First-principles data

crystal & symmetry & method & remark & enthalpy of formation [eV per atom] \\
\hline
PbPdF$_6$ & R$\bar{3}$ & GGA-PBEsol & - & -1.73 \\
gamma-cesium tin tribromide & - & PET-OMat-S (machine-learned potential) & - & -1.37 \\
Zn4Sn2TeSe5 & C2/m & GGA-PBEsol & - & -0.38 \\
Rh$_2$NbMg & P4/mmm & r²SCAN & - & -0.52 \\
ScSeF & P4/nmm & SCAN+rVV10 & - & -2.88 \\
NbTa$_5$N$_6$ & P$\bar{6}$ & r2SCAN+SOC & - & -1.35 \\
Cd$_4$SnSe$_2$Te$_3$ & R3m & HSE06 & doubtful: it includes the strain energy of another functional's geometry & -0.43 \\
ordered In$_{0.2}$Al$_{0.8}$N & Imm2 & BLYP+D3 & doubtful: it includes the strain energy of another functional's geometry & -1.51 \\